First-principles data

LT-TiPtGe, -1% axial strain in the [111] direction by PBEsol+DMFT -> largest lasting moment of a d shell in the paramagnet 0.056 μB, largest instantaneous moment of a d shell 1.573 μB
HfTaPt4 (space group Pmmm) by PBEsol -> volume 16.4 Å³/atom
AuSnSb2 (space group Cmmm), at 0.5 GPa by r2SCAN -> mean Fermi velocity 9.715 10⁵ m/s
Ag2CdSiS4 (space group I-42m) by HISS -> electron effective mass 0.24 m_e
Ta2Nb2MoP5 (space group P-6m2) by PET-OMat-S (machine-learned potential) -> formation energy -0.88 eV/atom
Mn<sub>2</sub>GaB<sub>6</sub> (manganese gallium boride) (space group No. 166), cell parameters taken from Al<sub>2</sub>GaB<sub>6</sub> by r2SCAN+rVV10 -> density of states within about 0.2 eV of the Fermi level 0.358 states/eV per atom, spin polarisation near the Fermi level 22.71 %, largest spin moment on one atom 3.536 μB
Fe<sub>5</sub>As (iron arsenide) (space group No. 65) by PBEsol -> lattice constant a 2.913 Å, lattice constant b 11.84 Å, lattice constant c 3.893 Å, density 8.757 g/cm³, mean distance to the nearest neighbour 2.427 Å
NaB<sub>2</sub>NbO<sub>6</sub> (space group No. 148) by HSE06 -> calculated smallest direct gap 5.151 eV
Ga<sub>4</sub>PAsSb<sub>2</sub> (space group No. 25), +1.5% axial strain in the [010] direction by HSE06 (remark: without LO-TO splitting) -> highest zone-center phonon 328 cm-1
Cr<sub>6</sub>ZnSi (chromium zinc silicide) (space group No. 123) by PBEsol+DMFT -> largest lasting moment of a d shell in the paramagnet 1.274 μB, largest instantaneous moment of a d shell 2.463 μB, mass enhancement of the quasiparticles 2.381
Ba<sub>4</sub>Cd intermetallic (space group No. 2) by r2SCAN+D3(BJ) -> density of states within about 0.4 eV of the Fermi level 1.183 states/eV per atom
MgCdSi<sub>2</sub>As<sub>4</sub> (space group No. 82), +2.4% axial strain in the [110] direction by r2SCAN+D3(BJ) -> calculated smallest direct gap 1.427 eV